DFT results

[DFT-r2SCAN] orthorhombic Ac2InTe (space group Cmcm, orthorhombic): E_form = -1.2 eV atom⁻¹
[HSE06+D3] tetragonal Cd5OS4 (space group I-4m2, tetragonal): E_form = -0.8 eV atom⁻¹
[DFT-r2SCAN] monoclinic Nb18Si6C5S (space group C2/m, monoclinic), NM calculation: E_form = -0.7 eV atom⁻¹
[r2SCAN+U] tetragonal Sr3Ga2O6 (space group I4/mmm, tetragonal): E_form = -2.7 eV atom⁻¹
[DFT-r2SCAN] tetragonal Ca4Zr3NbV8O32 (space group I-42m, tetragonal): E_form = -3.0 eV atom⁻¹
[DFT-r2SCAN] monoclinic Ni2Ru (space group C2/m, monoclinic): E_form = 0.1 eV atom⁻¹
[DFT-r2SCAN] rhombohedral magnesium orthotellurate (space group R-3, rhombohedral): E_form = -2.3 eV atom⁻¹
[r2SCAN+rVV10] hexagonal Rb2Te2 (space group P-62m, hexagonal): E_form = -1.0 eV atom⁻¹
[DFT-r2SCAN] orthorhombic La2AgZn5 (space group Cmcm, orthorhombic): E_form = -0.3 eV atom⁻¹
[r2SCAN0] orthorhombic Ba24Sr11CaO36 (space group Pmm2, orthorhombic): E_form = -2.8 eV atom⁻¹
[r2SCAN+rVV10] cubic LaPdBi (space group F-43m, cubic): E_form = -1.1 eV atom⁻¹
[PBE0] triclinic CuZr7O16 (space group P1, triclinic): E_form = -3.1 eV atom⁻¹
[DFT-r2SCAN] cubic ZrNb3Si4 (space group Pm-3m, cubic), NM calculation: E_form = -0.3 eV atom⁻¹
[DFT-r2SCAN] orthorhombic Ti6AlC4 (space group Cmcm, orthorhombic): E_form = -0.8 eV atom⁻¹
[DFT-r2SCAN] delafossite YCuO2 (space group R-3m, rhombohedral): E_form = -2.6 eV atom⁻¹
[r2SCAN+D4] monoclinic Bi3SbTe6 (space group Cm, monoclinic): E_form = -0.2 eV atom⁻¹